DFT results

| Crystal | System | Functional | Remark | Ta Bader charge (ground state) [e] | Atoms-in-molecules (AIM) charge on Ta with the core vacancy present and its charge counted [e] |
|---|---|---|---|---|---|
| pristine Ta(110) | surface Ta atom (bonded to 10 Ta, and to 2 F of the adsorbate; level with the adsorbate-free surface's top heavy atom) beside reacted WF6 (split into F4W (on Ta) and 2 × F (on Ta)), coverage 0.81 per nm² | r2SCAN on r2SCAN+rVV10 geometries | other products may be lower | 0.40 | -0.27 |